{"compound": "amorphous InGaZnO_x (In/Ga/Zn molar ratio 2/1/3)", "system": "O atom (neighbours Zn at 1.97 Å (which has 4 O), In at 2.05 Å (4 O), In at 2.06 Å (5 O); 2.92 Å from the defect) at an O vacancy holding one H (charge 0; as H on metal; the missing O was bonded to 2 In and 1 Zn; nearest metals Zn at 1.8 Å, In at 2.1 Å, In at 2.3 Å, In at 3.4 Å and Zn at 3.4 Å)", "method": "HSE06 on r2SCAN geometries", "remark": "a learned potential made the glass; it may ionize in a larger cell; this form is never the stable one in HSE06", "local s spin magnetization inside the PAW sphere [electrons]": 0.004, "p-orbital spin population in the atom's PAW sphere [electrons]": 0.064}
{"compound": "gas-phase dissociative ionization e⁻ + GeMeI3 → GeMeI2 + I⁺ + 2 e⁻", "method": "CCSD(T)//ωB97X-D3(BJ)", "remark": "not checked against measurements", "thermochemical threshold at 0 K [eV]": 12.84}
{"compound": "gaseous CCl2BrI⁻", "system": "doublet, anion of: bromodichloroiodomethane", "method": "ωB97X-D3(BJ)", "angle between the C–Cl and C–I bonds [degrees]": 108}
{"compound": "amorphous InGaZnO_x (In/Ga/Zn molar ratio 1/2/1)", "system": "O atom (bonded to 2 Ga and 1 Zn; to 3 Ga and 1 Zn without the defect; 1.68 Å from the defect) at an O vacancy holding two H (charge +2; as one H on metal and a hydroxyl; the missing O was bonded to 2 In, 1 Ga and 1 Zn; nearest metals Zn at 2.0 Å, Ga at 2.1 Å, In at 2.5 Å, In at 2.9 Å and Ga at 3.2 Å)", "method": "r2SCAN", "remark": "such values missed their lab check; a learned potential made the glass", "C_Q(¹⁷O) [MHz]": 5.86, "ηQ": 0.65}